{"formula": "ferroelectric orthorhombic hafnium dioxide", "case": "defect pair of a silicon dopant on a hafnium site and a titanium dopant on a hafnium site, charge 0, C1 symmetry, atom: the defect's Si, with 5 O as neighbours", "xc": "r2SCAN", "on-site force constant (stiffest axis, with all other atoms held) [eV/Å²]": 30.7, "on-site force constant (middle axis, with all other atoms held) [eV/Å²]": 25.1, "on-site force constant (softest axis, with all other atoms held) [eV/Å²]": 15.3}
{"formula": "(101) surface of α-cristobalite SiO2 with 4.9 Q³ silanols/nm²", "case": "band of the bend of OH bonded to Si (one mode per cell) at the reacting site after the step O-Hf(C5H5)(NMe2)(OH)* + H2O → O-Hf(C5H5)(OH)2* + HNMe2 (earlier: HfCp(NMe2)3 binds at O-H and loses NMe2 as HNMe2, then H2O replaces the grafted group's NMe2 with OH, releasing HNMe2), cell area 1.6 nm²", "xc": "r2SCAN+rVV10", "remark": "the product may have lower forms", "share of the named motion in the band [%]": 72}
{"formula": "reaction Ru(dmpd)2* → Ru(dmpd)* + dmpd* on Ru(10-15) precovered with 1.2 dmpd per nm²", "case": "1.69 nm² cell, dmpd: 2,4-dimethylpentadienyl", "xc": "harmonic transition-state theory on RPBE//rev-vdW-DF2", "remark": "an adsorbed state may be short-lived; a lower path may have been missed; the saddle is mainly another motion than the bond's breaking; may be too fast, as any rise to the separated fragments isn't counted; DFT didn't follow the whole path; the reactant is unbound in this method, so this means little", "log10 of the forward rate constant in s⁻¹ (200 °C)": 11.2, "log10 of the forward rate constant in s⁻¹ (300 °C)": 11.6, "log10 of the forward rate constant in s⁻¹ (400 °C)": 12.0}
{"formula": "amorphous-phase CaMgSi2O6", "case": "reaction Si-O + NH3 → Si-NH2 + H-O of one molecule with one Si-O bond, at one 1.62 Å bond picked for a low transition state, with the attacked Si bonded to 4 O, and the leaving O to 1 Si, 2 Mg and 1 Ca at angles of 77°, 96° and 147° to the bond, in the product", "xc": "r2SCAN+rVV10", "remark": "a learned potential made the glass; other bonds change too; the attacked bond doesn't fully break", "distance from the attacked Si to the leaving O [Å]": 1.83, "distance from the attacked Si to the molecule's N [Å]": 1.92, "distance from the molecule's N to the transferred H [Å]": 2.26, "distance from the leaving O to the transferred H [Å]": 0.99}
{"formula": "the gas-phase protolysis WH2Cp2 + CH3SH → WH2(CH3S)Cp + CpH", "xc": "PBE0-D3(BJ)//ωB97X-D3(BJ)", "remark": "the same calculation in ωB97M-V missed its lab check on transition metals' reaction enthalpies", "reaction enthalpy at 298 K [kJ/mol]": 156.3}
{"formula": "monoclinic zirconium oxide", "case": "arsenic dopant on an oxygen site, 3-fold Zr-coordinated O site, mean distance 2.09 Å, total magnetic moment 0 μB for q = +1 and 1 μB for q = 0, metastable configuration for q = +1", "xc": "HSE06", "remark": "it has rearranged away from the named sites; one charge is never the lowest (negative U); the host also self-traps holes; such values missed their lab check", "emission width at 0 K (hole capture at charge 0) [eV]": 0.47}
{"formula": "In-Ga-O in the amorphous phase (In:Ga at. ratio 1:2)", "case": "Ga atom (bonded to 6 O at 1.96 to 2.33 Å), quenched, defect-free, sample ID 4", "xc": "r2SCAN", "remark": "such values missed their lab check; a learned potential made the glass", "quadrupole coupling C_Q of ⁷¹Ga [MHz]": 12.0, "field-gradient asymmetry η": 0.65}
{"formula": "InGaZnO4 (amorphous, low density, 5.24 g/cm³)", "case": "9 O atoms (those within 4 Å of the defect) at an O vacancy (charge +2; the missing O was bonded to 1 In, 1 Ga and 1 Zn; nearest metals Zn at 1.8 Å, In at 2.3 Å, Ga at 2.5 Å, Ga at 3.5 Å and In at 4.0 Å)", "xc": "r2SCAN", "remark": "not checked against measurements; a learned potential made the glass; includes a lasting rearrangement of the glass; without the cell's charged background, about 0.2 eV higher per unit of positive charge", "mean initial-state O 1s binding-energy shift (relative to the same atoms without the defect) [eV]": 0.27}
{"formula": "Ru2Al3", "sg": "I4/mmm", "case": "rhenium dopant on an aluminum site, lowest-energy inequivalent site", "xc": "r2SCAN", "remark": "not checked against measurements", "solution energy (against bulk Re and bulk Al) [eV]": 1.73}
{"formula": "wurtzite aluminium nitride", "sg": "P63mc", "case": "defect pair of a scandium dopant on an aluminum site and a nitrogen vacancy defect, charge -2, spin 1/2, about C1 symmetry, nucleus: N with 4 Al at 1.85 to 1.98 Å, 3.55 Å from the atom with the most spin", "xc": "HSE06", "net p spin on the atom (in its PAW sphere) [electrons]": 0.026}
{"formula": "bare rutile TiO2(110)", "case": "ordered monolayer of the sulfonic acid C10H5F17O3S (R-SO3H → RSO3* + H*, R = 1H,1H,2H,2H-perfluorodecyl, H* on a surface anion)", "xc": "rev-vdW-DF2", "remark": "not checked against measurements; sensitive to the slab's thickness; a small difference, which magnifies errors", "reaction energy per added molecule (on going from 2.09 to 2.61 per nm², negative if favourable) [eV]": -2.7, "reaction energy per added molecule (on going from 2.61 to 3.49 per nm², negative if favourable) [eV]": -1.2}
{"formula": "hexagonal lanthanum(III) oxide", "sg": "P-3m1", "case": "germanium dopant on a lanthanum site, M_tot = 0 μ_B at q = -1, M_tot = 1 μ_B at q = -2", "xc": "r2SCAN", "remark": "one charge is never the lowest (negative U); from an extrapolated curve; such values missed their lab check", "relaxation energy (charge -2, from the geometry of charge -1) [eV]": 1.63}
{"formula": "hydroxylated α-Al2O3(0001), with 15.3 bridging OH per nm²", "case": "reaction O-H* + SnMe4 → O-SnMe3* + CH4 (first ligand exchange), 1.37 nm² cell", "xc": "r2SCAN+rVV10", "remark": "not checked against measurements", "adsorption energy before reaction (negative if bound) [eV]": -0.52, "reaction energy (from the separated reactants to the separated products) [eV]": -0.97, "reaction energy (from the separated reactants to the separated products, at the best site found) [eV]": -1.03, "reaction energy (from the separated reactants to the adsorbed products, before desorption) [eV]": -1.17, "desorption energy of the gaseous product [eV]": 0.20}
{"formula": "gas-phase protolysis MoHCp(CO)3 + CH3OH → MoH(CH3O)(CO)3 + CpH", "xc": "ωB97M-V//ωB97X-D3(BJ) (ωB97X-V for some structures)", "remark": "this method missed its lab check on activation energies; the saddle lies below the separated products", "activation enthalpy at 298 K (from separated reactants, singlet path) [kJ/mol]": 157.6}
{"formula": "P_Si defect near the polar-face SiO2/4H-SiC interface", "case": "in 4H-SiC at a depth of 1.4 Å from its C-face (000-1) interface with SiO2 (no. 2), 4 C in the site's first shell", "xc": "HISS", "remark": "one site in one model; shallow levels aren't counted", "stable charge across the gap of 4H-SiC [e]": 1}
{"formula": "β-Si3N4(0001) surface with NH2 and NH densities of 6.0 and 6.0 nm⁻², then with 1.3 nm⁻² of HF added", "case": "recoil ejection of NH3 from the surface, single-trajectory MD, 0.4487 eV outward-normal recoil of the intact NH3, which has no covalent bonds to the surface and its N 0.64 Å below the highest atom, 1.50 nm² cell, 0 K", "xc": "r2SCAN molecular dynamics", "remark": "may be off, as the trajectory didn't conserve energy well", "rise of the NH3 (at 23.8 fs) [Å]": 0.53, "rise of the NH3 (at 49.3 fs) [Å]": 1.02, "rise of the NH3 (at 79.3 fs) [Å]": 1.52}
{"formula": "metallic rhodium", "sg": "Fm-3m", "case": "[001] step on the (110) surface, not reconstructed, height of one monolayer", "xc": "LDA on rescaled PBEsol geometries", "remark": "not checked against measurements; not converged with the slab's thickness or the k-mesh; not resolved from the numerical error", "step-step repulsion coefficient A (in an energy per length of A/w² for terraces of width w) [meV Å]": 103}
{"formula": "HfO2/SiO2 on Si0.75Ge0.25(001) strained to Si", "case": "Hf atom (bonded to 6 O at 1.95 to 2.49 Å; 0.8 Å into the amorphous SiO2 from the SiO2/HfO2 interface nearest the channel's lower face) in a stack", "xc": "r2SCAN ΔSCF on HSE06 geometries", "remark": "atoms' shifts narrowly missed their lab check; one small model of the interface; the alloy is an ordered stand-in; a final state kept from drawing electrons into an empty level; the frozen core made Hf's shifts 21% too large in test molecules; includes this model's interface dipole", "core-level Hf 4f binding-energy shift (relative to the mean line inside the amorphous HfO2) [eV]": 0.47}
{"formula": "Si(111), with one H on each top Si atom", "case": "etch step (*Si)3Si• + IF5(g) → (*Si)3SiF + IF4(g) (the dangling bond taking F from IF5), 1.15 nm² cell", "xc": "r2SCAN+rVV10", "remark": "this method missed its lab check on barriers; semilocal DFT tends to lower or remove radicals' barriers", "activation barrier (from the adsorbed state) [eV]": 0.23, "transition-state energy (relative to the separated reactants) [eV]": -0.13}
{"formula": "iridium dioxide", "sg": "P42/mnm", "case": "Bi impurity, rich limits from the elemental reference phases or the onset of spontaneous vacancy formation, neglecting secondary compound phases", "xc": "PBEsol on r2SCAN geometries", "remark": "the same calculation in r2SCAN missed its lab check", "equilibrium activation energy of diffusion by Ir vacancies, from its most stable site (Ir-rich) [eV]": 7.18, "equilibrium activation energy of diffusion by Ir vacancies, from its most stable site (O-rich) [eV]": 4.52}
{"formula": "amorphous In-Ga-Zn oxide (In:Ga:Zn = 1:4:1)", "case": "O atom (bonded to 3 Ga and 1 Zn; 3.49 Å from the defect) at an O vacancy holding two H (charge +2; as one H on metal and a hydroxyl; the missing O was bonded to 3 Ga and 1 Zn; nearest metals Ga at 1.8 Å, Ga at 2.0 Å, Ga at 2.4 Å, Zn at 2.7 Å and Ga at 3.5 Å)", "xc": "HSE06 on r2SCAN geometries", "remark": "such values missed their lab check; a learned potential made the glass", "quadrupole coupling C_Q of ¹⁷O [MHz]": -3.43}
{"formula": "Mo", "sg": "Im-3m", "case": "ordered alloy with Cr on 1 of 16 Mo sites, neutral Mo15Cr cell of symmetry Pm-3m, in tension along [100], other stresses relaxed", "xc": "PBEsol", "remark": "not checked against measurements; earlier instabilities weren't tested", "ideal tensile strength (first peak of the true stress) [GPa]": 28.9, "engineering tensile strain at the peak stress [%]": 11.8, "change in the ideal tensile strength from the pure host's [%]": -4.0}
{"formula": "the aqueous cleavage of the Ti-N bond of TiF3-NH2 (a cluster model of the oxidised surface of a nitride of Ti) by F⁻", "case": "3 further explicit waters, etchant at 1 mol/L, a path on which the metal first binds the new group", "xc": "ωB97M-V/C-PCM//B3LYP-D4", "remark": "this method missed its lab check; includes the metal's uptake of water; the metal may hold too few waters", "Gibbs energy of the reactant complex relative to the separated reactants (25 °C) [kJ/mol]": -115.3}
{"formula": "NiCl2 on Ni/Si-terminated NiSi(111) in the presence of preadsorbed CH3 (5.2 × 10¹⁴ cm⁻²)", "case": "surface cell area 1.16 nm²", "xc": "RPBE//rev-vdW-DF2", "remark": "the same calculation in rev-vdW-DF2 missed its lab check on clean surfaces; the layer rearranges into a higher form than its reference, and a lower one may exist; it may split as it lands", "adsorption energy (negative if bound) [eV]": -1.61, "change in adsorption energy from the clean surface (positive if weaker) [eV]": 1.34}